DFT results

orthorhombic MgZnPtO$_{4}$ (magnesium zinc platinum oxide) (space group Imma), temperature: 300 by Boltzmann equation in PET-MAD, on a structure that the potential relaxed and DFT didn't -> κ$_{C}$/(κ$_{P}$ + κ$_{C}$) at 300 K (phonon BTE, ML potential) 2 %, four-phonon scattering rate normalized to the total rate for heat-carrying phonons at 300 K (BTE with MLP force constants) 6 %, cutoff MFP giving half of the total lattice thermal conductivity at 300 K by the BTE with a machine-learned force field 139.7 nm
delafossite CuRhO$_{2}$, temperature: 300, grain: 20 by Boltzmann equation in PET-MAD, on a structure that the potential relaxed and DFT didn't -> κ$_{C}$/(κ$_{P}$ + κ$_{C}$) at 300 K (phonon BTE, ML potential) 0.0 %, four-phonon scattering rate normalized to the total rate for heat-carrying phonons at 300 K (BTE with MLP force constants) 26 %, cutoff MFP giving half of the total lattice thermal conductivity at 300 K by the BTE with a machine-learned force field 64.6 nm, average lattice thermal conductivity at 300 K for a grain size of 20 nm (BTE, machine-learning potential) 12.62 W/(m·K)
monoclinic BaPtI$_{6}$ (barium platinum iodide) (space group C2/c), temperature: 300 by Boltzmann equation in PET-OMAD, on a structure that the potential relaxed and DFT didn't -> κ$_{C}$/(κ$_{P}$ + κ$_{C}$) at 300 K (phonon BTE, ML potential) 31 %, four-phonon scattering rate normalized to the total rate for heat-carrying phonons at 300 K (BTE with MLP force constants) 14 %, cutoff MFP giving half of the total lattice thermal conductivity at 300 K by the BTE with a machine-learned force field 8.5 nm
orthorhombic ordered RbSb$_{0.5}$P$_{0.5}$ (space group P2$_{1}$2$_{1}$2$_{1}$), temperature: 300 by Boltzmann equation in PET-MAD, on a structure that the potential relaxed and DFT didn't -> κ$_{C}$/(κ$_{P}$ + κ$_{C}$) at 300 K (phonon BTE, ML potential) 17 %, four-phonon scattering rate normalized to the total rate for heat-carrying phonons at 300 K (BTE with MLP force constants) 12 %, cutoff MFP giving half of the total lattice thermal conductivity at 300 K by the BTE with a machine-learned force field 12.1 nm
orthorhombic ordered Rb$_{0.5}$K$_{0.5}$O (space group C222$_{1}$), temperature: 300 by Boltzmann equation in PET-MAD, on a structure that the potential relaxed and DFT didn't -> κ$_{C}$/(κ$_{P}$ + κ$_{C}$) at 300 K (phonon BTE, ML potential) 15 %, four-phonon scattering rate normalized to the total rate for heat-carrying phonons at 300 K (BTE with MLP force constants) 15 %, cutoff MFP giving half of the total lattice thermal conductivity at 300 K by the BTE with a machine-learned force field 13.3 nm
monoclinic RuAsTe (space group P2$_{1}$/c), temperature: 300 by Boltzmann equation in PET-MAD, on a structure that the potential relaxed and DFT didn't -> κ$_{C}$/(κ$_{P}$ + κ$_{C}$) at 300 K (phonon BTE, ML potential) 1 %, four-phonon scattering rate normalized to the total rate for heat-carrying phonons at 300 K (BTE with MLP force constants) 4 %, cutoff MFP giving half of the total lattice thermal conductivity at 300 K by the BTE with a machine-learned force field 77.4 nm
trigonal lutetium oxysulphide (Lu$_{2}$O$_{2}$S) (space group P$\bar{3}$m1), temperature: 300 by Boltzmann equation in PET-MAD, on a structure that the potential relaxed and DFT didn't -> κ$_{C}$/(κ$_{P}$ + κ$_{C}$) at 300 K (phonon BTE, ML potential) 1 %, four-phonon scattering rate normalized to the total rate for heat-carrying phonons at 300 K (BTE with MLP force constants) 5 %, cutoff MFP giving half of the total lattice thermal conductivity at 300 K by the BTE with a machine-learned force field 56.0 nm
orthorhombic CaHg$_{2}$S$_{2}$Br$_{2}$ (space group I2$_{1}$2$_{1}$2$_{1}$), temperature: 300 by Boltzmann equation in PET-MAD, on a structure that the potential relaxed and DFT didn't -> κ$_{C}$/(κ$_{P}$ + κ$_{C}$) at 300 K (phonon BTE, ML potential) 14 %, four-phonon scattering rate normalized to the total rate for heat-carrying phonons at 300 K (BTE with MLP force constants) 16 %, cutoff MFP giving half of the total lattice thermal conductivity at 300 K by the BTE with a machine-learned force field 11.8 nm
SrHgO2 (space group R-3m), temperature: 300 by Boltzmann equation in PET-OMat, on a structure that the potential relaxed and DFT didn't -> κ$_{C}$/(κ$_{P}$ + κ$_{C}$) at 300 K (phonon BTE, ML potential) 1 %, four-phonon scattering rate normalized to the total rate for heat-carrying phonons at 300 K (BTE with MLP force constants) 9 %, cutoff MFP giving half of the total lattice thermal conductivity at 300 K by the BTE with a machine-learned force field 62.5 nm
monoclinic AgSr$_{2}$ReO$_{6}$ (silver strontium rhenium oxide) (space group P2$_{1}$/c), temperature: 300 by Boltzmann equation in PET-MAD, on a structure that the potential relaxed and DFT didn't -> κ$_{C}$/(κ$_{P}$ + κ$_{C}$) at 300 K (phonon BTE, ML potential) 22 %, four-phonon scattering rate normalized to the total rate for heat-carrying phonons at 300 K (BTE with MLP force constants) 12 %, cutoff MFP giving half of the total lattice thermal conductivity at 300 K by the BTE with a machine-learned force field 10.2 nm
orthorhombic dirubidium selenide (Rb$_{2}$Se) (space group Pnma), temperature: 300 by Boltzmann equation in PET-MAD, on a structure that the potential relaxed and DFT didn't -> κ$_{C}$/(κ$_{P}$ + κ$_{C}$) at 300 K (phonon BTE, ML potential) 29 %, four-phonon scattering rate normalized to the total rate for heat-carrying phonons at 300 K (BTE with MLP force constants) 18 %, cutoff MFP giving half of the total lattice thermal conductivity at 300 K by the BTE with a machine-learned force field 3.8 nm
orthorhombic indium sesquiselenide (In$_{2}$Se$_{3}$) (space group Cmc2$_{1}$), temperature: 300 by Boltzmann equation in PET-MAD, on a structure that the potential relaxed and DFT didn't -> κ$_{C}$/(κ$_{P}$ + κ$_{C}$) at 300 K (phonon BTE, ML potential) 3 %, four-phonon scattering rate normalized to the total rate for heat-carrying phonons at 300 K (BTE with MLP force constants) 15 %, cutoff MFP giving half of the total lattice thermal conductivity at 300 K by the BTE with a machine-learned force field 47.0 nm
monoclinic Sr$_{2}$HgUO$_{6}$ (strontium mercury uranium oxide) (space group P2$_{1}$/c), temperature: 300 by Boltzmann equation in PET-OMat, on a structure that the potential relaxed and DFT didn't -> κ$_{C}$/(κ$_{P}$ + κ$_{C}$) at 300 K (phonon BTE, ML potential) 15 %, four-phonon scattering rate normalized to the total rate for heat-carrying phonons at 300 K (BTE with MLP force constants) 18 %, cutoff MFP giving half of the total lattice thermal conductivity at 300 K by the BTE with a machine-learned force field 12.5 nm
orthorhombic Mg$_{3}$ZrN$_{3}$F (space group Pmmm), temperature: 300 by Boltzmann equation in PET-MAD, on a structure that the potential relaxed and DFT didn't -> κ$_{C}$/(κ$_{P}$ + κ$_{C}$) at 300 K (phonon BTE, ML potential) 6 %, four-phonon scattering rate normalized to the total rate for heat-carrying phonons at 300 K (BTE with MLP force constants) 11 %, cutoff MFP giving half of the total lattice thermal conductivity at 300 K by the BTE with a machine-learned force field 19.4 nm
hexagonal Sc$_{3}$O$_{3}$(BO$_{3}$) (space group P6$_{3}$/m), temperature: 300 by Boltzmann equation in PET-MAD, on a structure that the potential relaxed and DFT didn't -> κ$_{C}$/(κ$_{P}$ + κ$_{C}$) at 300 K (phonon BTE, ML potential) 7 %, four-phonon scattering rate normalized to the total rate for heat-carrying phonons at 300 K (BTE with MLP force constants) 6 %, cutoff MFP giving half of the total lattice thermal conductivity at 300 K by the BTE with a machine-learned force field 14.8 nm
rhombohedral potassium hexafluoroaurate(V) (KAuF$_{6}$) (space group R$\bar{3}$), temperature: 300 by Boltzmann equation in PET-MAD, on a structure that the potential relaxed and DFT didn't -> κ$_{C}$/(κ$_{P}$ + κ$_{C}$) at 300 K (phonon BTE, ML potential) 14 %, four-phonon scattering rate normalized to the total rate for heat-carrying phonons at 300 K (BTE with MLP force constants) 22 %, cutoff MFP giving half of the total lattice thermal conductivity at 300 K by the BTE with a machine-learned force field 6.1 nm
Ba3SiO (space group Pnma), temperature: 300 by Boltzmann equation in PET-MAD, on a structure that the potential relaxed and DFT didn't -> κ$_{C}$/(κ$_{P}$ + κ$_{C}$) at 300 K (phonon BTE, ML potential) 20 %, four-phonon scattering rate normalized to the total rate for heat-carrying phonons at 300 K (BTE with MLP force constants) 14 %, cutoff MFP giving half of the total lattice thermal conductivity at 300 K by the BTE with a machine-learned force field 5.7 nm
tetragonal TlLaTe$_{4}$ (thallium lanthanum telluride) (space group P4/n), temperature: 300 by Boltzmann equation in PET-MAD, on a structure that the potential relaxed and DFT didn't -> κ$_{C}$/(κ$_{P}$ + κ$_{C}$) at 300 K (phonon BTE, ML potential) 14 %, four-phonon scattering rate normalized to the total rate for heat-carrying phonons at 300 K (BTE with MLP force constants) 15 %, cutoff MFP giving half of the total lattice thermal conductivity at 300 K by the BTE with a machine-learned force field 8.9 nm
orthorhombic BaNd$_{2}$UO$_{7}$ (barium neodymium uranium oxide) (space group Cmcm), temperature: 300 by Boltzmann equation in PET-OMat, on a structure that the potential relaxed and DFT didn't -> κ$_{C}$/(κ$_{P}$ + κ$_{C}$) at 300 K (phonon BTE, ML potential) 15 %, four-phonon scattering rate normalized to the total rate for heat-carrying phonons at 300 K (BTE with MLP force constants) 9 %, cutoff MFP giving half of the total lattice thermal conductivity at 300 K by the BTE with a machine-learned force field 15.6 nm
orthorhombic PdPt$_{3}$S$_{4}$ (palladium platinum sulfide) (space group Pmmm), temperature: 300 by Boltzmann equation in PET-MAD, on a structure that the potential relaxed and DFT didn't -> κ$_{C}$/(κ$_{P}$ + κ$_{C}$) at 300 K (phonon BTE, ML potential) 0.0 %, four-phonon scattering rate normalized to the total rate for heat-carrying phonons at 300 K (BTE with MLP force constants) 8 %, cutoff MFP giving half of the total lattice thermal conductivity at 300 K by the BTE with a machine-learned force field 136.2 nm
RhTaO4 (space group I41md), temperature: 300 by Boltzmann equation in PET-MAD, on a structure that the potential relaxed and DFT didn't -> κ$_{C}$/(κ$_{P}$ + κ$_{C}$) at 300 K (phonon BTE, ML potential) 2 %, four-phonon scattering rate normalized to the total rate for heat-carrying phonons at 300 K (BTE with MLP force constants) 4 %, cutoff MFP giving half of the total lattice thermal conductivity at 300 K by the BTE with a machine-learned force field 70.2 nm
monoclinic potassium lanthanum tetrafluoride (KLaF$_{4}$) (space group P2$_{1}$/m), temperature: 300 by Boltzmann equation in PET-MAD, on a structure that the potential relaxed and DFT didn't -> κ$_{C}$/(κ$_{P}$ + κ$_{C}$) at 300 K (phonon BTE, ML potential) 17 %, four-phonon scattering rate normalized to the total rate for heat-carrying phonons at 300 K (BTE with MLP force constants) 9 %, cutoff MFP giving half of the total lattice thermal conductivity at 300 K by the BTE with a machine-learned force field 8.2 nm
trigonal Rb$_{2}$Al$_{2}$B$_{2}$O$_{7}$ (space group P312), temperature: 300 by Boltzmann equation in PET-MAD, on a structure that the potential relaxed and DFT didn't -> κ$_{C}$/(κ$_{P}$ + κ$_{C}$) at 300 K (phonon BTE, ML potential) 58 %, four-phonon scattering rate normalized to the total rate for heat-carrying phonons at 300 K (BTE with MLP force constants) 15 %, cutoff MFP giving half of the total lattice thermal conductivity at 300 K by the BTE with a machine-learned force field 1.4 nm
CdTeO3 (space group Pnma), temperature: 300 by Boltzmann equation in PET-MAD, on a structure that the potential relaxed and DFT didn't -> κ$_{C}$/(κ$_{P}$ + κ$_{C}$) at 300 K (phonon BTE, ML potential) 11 %, four-phonon scattering rate normalized to the total rate for heat-carrying phonons at 300 K (BTE with MLP force constants) 7 %, cutoff MFP giving half of the total lattice thermal conductivity at 300 K by the BTE with a machine-learned force field 11.5 nm